Computed values

NaRbH2O2 (Pm) by DFT (PBEsol) → lattice constant a 4.214 Å, lattice constant b 4.014 Å, lattice constant c 5.913 Å, density 2.514 g/cm³, mean distance to the nearest neighbour 1.484 Å, β of the conventional cell 109.8 °
TiSSe, 2D slab, double layer, interlayer rotation 180°, Se at the S top site by vdW-DF-cx → work function 5.57 eV